At the r2SCAN+SOC level, Ni2Pd3Cu3 (Immm) shows a magnetic anisotropy constant of 0.44 MJ/m³, a magnetic anisotropy energy of 0.14 meV per magnetic atom, a magnetic anisotropy field of 4.6 T, a magnetic hardness parameter of 3.09 and a bound on the energy product of 12 kJ/m³.
According to r2SCAN+SOC, Mn3CoPt12 (P4/mmm) has a magnetic anisotropy constant of 0.46 MJ/m³, a magnetic anisotropy energy of 0.17 meV per magnetic atom, a magnetic anisotropy field of 1.3 T, a magnetic hardness parameter of 0.89 and a bound on the energy product of 145 kJ/m³.
According to r2SCAN+SOC, tetragonal Zr2CoPt3Si4 (No. 115) has a magnetic anisotropy constant of -0.58 MJ/m³ and a magnetic anisotropy energy of -0.56 meV per magnetic atom.
At the r2SCAN+SOC level, orthorhombic LiPaVS4 (No. 74) shows a magnetic anisotropy constant of 0.13 MJ/m³ and a magnetic anisotropy energy of 0.12 meV per magnetic atom.
At the r2SCAN+SOC level, Ti3Co2Ag (P4/mmm) shows a magnetic anisotropy constant of 0.026 MJ/m³ and a magnetic anisotropy energy of 0.0070 meV per magnetic atom.
At the r2SCAN+SOC level, hexagonal MgTi3 (No. 187) shows a magnetic anisotropy constant of 0.013 MJ/m³ and a magnetic anisotropy energy of 0.0030 meV per magnetic atom.
At the r2SCAN+SOC level, Fe2NiPt (I-4m2) shows a magnetic anisotropy constant of 1.34 MJ/m³, a magnetic anisotropy energy of 0.14 meV per magnetic atom, a magnetic anisotropy field of 2.0 T, a magnetic hardness parameter of 0.77 and a bound on the energy product of 565 kJ/m³.
According to r2SCAN+SOC, Y2Ti2Co15 (R-3m) has a magnetic anisotropy constant of 0.49 MJ/m³, a magnetic anisotropy energy of 0.051 meV per magnetic atom, a magnetic anisotropy field of 1.2 T, a magnetic hardness parameter of 0.78 and a bound on the energy product of 201 kJ/m³.
According to r2SCAN+SOC, orthorhombic Cr3Ni2Rh3 (No. 71) has a magnetic anisotropy constant of 0.63 MJ/m³ and a magnetic anisotropy energy of 0.13 meV per magnetic atom.
At the r2SCAN+SOC level, KGdS2 (R-3m) shows a magnetic anisotropy constant of 0.027 MJ/m³ and a magnetic anisotropy energy of 0.018 meV per magnetic atom.
According to r2SCAN+SOC, monoclinic Ni3Rh3Ir2 (No. 12) has a magnetic anisotropy constant of 0.89 MJ/m³, a magnetic anisotropy energy of 0.14 meV per magnetic atom, a magnetic anisotropy field of 5.4 T, a magnetic hardness parameter of 2.54 and a bound on the energy product of 35 kJ/m³.
At the r2SCAN+SOC level, TiCo5Ga4 (P4/mmm) shows a magnetic anisotropy constant of 0.0098 MJ/m³ and a magnetic anisotropy energy of 0.0015 meV per magnetic atom.
According to r2SCAN+SOC, V2Fe2Co (Cmcm) has a magnetic anisotropy constant of 0.21 MJ/m³, a magnetic anisotropy energy of 0.016 meV per magnetic atom, a magnetic anisotropy field of 0.63 T, a magnetic hardness parameter of 0.61 and a bound on the energy product of 143 kJ/m³.
At the r2SCAN+SOC level, tetragonal Cr2N (No. 141) shows a magnetic anisotropy constant of -0.26 MJ/m³ and a magnetic anisotropy energy of -0.028 meV per magnetic atom.
At the r2SCAN+SOC level, hexagonal Ta2Mn3Al (No. 194) shows a magnetic anisotropy constant of 3.21 MJ/m³ and a magnetic anisotropy energy of 0.58 meV per magnetic atom.
According to r2SCAN+SOC, orthorhombic Zr6MoCo5 (No. 65) has a magnetic anisotropy constant of 0.0030 MJ/m³ and a magnetic anisotropy energy of 0.0007 meV per magnetic atom.
According to r2SCAN+SOC, monoclinic CoPtGe (No. 11) has a magnetic anisotropy constant of 1.03 MJ/m³, a magnetic anisotropy energy of 0.27 meV per magnetic atom, a magnetic anisotropy field of 6.4 T, a magnetic hardness parameter of 2.81 and a bound on the energy product of 33 kJ/m³.
At the r2SCAN+SOC level, orthorhombic CoIn2Sn (No. 63) shows a magnetic anisotropy constant of 0.048 MJ/m³ and a magnetic anisotropy energy of 0.026 meV per magnetic atom.
According to r2SCAN+SOC, monoclinic YNi11Si (No. 12) has a magnetic anisotropy constant of 0.077 MJ/m³ and a magnetic anisotropy energy of 0.0074 meV per magnetic atom.
According to r2SCAN+SOC, orthorhombic Fe2Co2Pt3 (No. 65) has a magnetic anisotropy constant of 4.49 MJ/m³, a magnetic anisotropy energy of 0.65 meV per magnetic atom, a magnetic anisotropy field of 7.9 T, a magnetic hardness parameter of 1.67 and a bound on the energy product of 405 kJ/m³.
At the r2SCAN+SOC level, monoclinic Mn2RhS4 (No. 12) shows a magnetic anisotropy constant of 0.098 MJ/m³ and a magnetic anisotropy energy of 0.036 meV per magnetic atom.
According to r2SCAN+SOC, TaV3Te8 (P-6m2) has a magnetic anisotropy constant of -6.14 MJ/m³ and a magnetic anisotropy energy of -3.0 meV per magnetic atom.
According to r2SCAN+SOC, FeIr4Ga3 (P4/mmm) has a magnetic anisotropy constant of 2.04 MJ/m³, a magnetic anisotropy energy of 1.4 meV per magnetic atom, a magnetic anisotropy field of 10 T, a magnetic hardness parameter of 3.28 and a bound on the energy product of 48 kJ/m³.
According to r2SCAN+SOC, triclinic MnV(PO4)2(OH)2 (No. 2) has a magnetic anisotropy constant of 0.083 MJ/m³ and a magnetic anisotropy energy of 0.043 meV per magnetic atom.
According to r2SCAN+SOC, orthorhombic Cr2Co3Ni3 (No. 47) has a magnetic anisotropy constant of 0.38 MJ/m³ and a magnetic anisotropy energy of 0.042 meV per magnetic atom.
According to r2SCAN+SOC, rhombohedral CaNiPt2 (No. 166) has a magnetic anisotropy constant of -0.65 MJ/m³ and a magnetic anisotropy energy of -0.27 meV per magnetic atom.
At the r2SCAN+SOC level, hexagonal Laves phase ZrV2 shows a magnetic anisotropy constant of 0.10 MJ/m³, a magnetic anisotropy energy of 0.017 meV per magnetic atom, a magnetic anisotropy field of 1.2 T, a magnetic hardness parameter of 1.59 and a bound on the energy product of 10 kJ/m³.
According to r2SCAN+SOC, rhombohedral CsCr(CO3)2 (No. 148) has a magnetic anisotropy constant of 0.0033 MJ/m³ and a magnetic anisotropy energy of 0.0029 meV per magnetic atom.
According to r2SCAN+SOC, monoclinic MnInF5 (No. 15) has a magnetic anisotropy constant of 0.0056 MJ/m³ and a magnetic anisotropy energy of 0.0036 meV per magnetic atom.
At the r2SCAN+SOC level, Fe3CoPt4 (Pmma) shows a magnetic anisotropy constant of 0.36 MJ/m³ and a magnetic anisotropy energy of 0.061 meV per magnetic atom.
At the r2SCAN+SOC level, monoclinic CuCrV4O12 (No. 5) shows a magnetic anisotropy constant of 0.0047 MJ/m³ and a magnetic anisotropy energy of 0.0068 meV per magnetic atom.
According to r2SCAN+SOC, BaSrNi3 (P3m1) has a magnetic anisotropy constant of 0.027 MJ/m³ and a magnetic anisotropy energy of 0.0071 meV per magnetic atom.